Formula & Symmetry & System & Theory & Density of states N(E) averaged over approximately E$_{F}$ ± 0.2 eV [states/eV per atom] & Spin polarisation near the Fermi level [%] & max. atomic spin moment m$_{s}$ [Bohr magnetons] & Strain-induced change in total energy [meV per atom] & Direction-averaged in-plane stress σ$_{ip}$ (positive for tension) [GPa] \\
\hline
SmCo2Ge2 & I4/mmm & -2.4% biaxial strain in the (001) plane, other dimensions held & GGA-PBEsol & 1.907 & 73.59 & 5.356 & 17.91 & -7.724 \\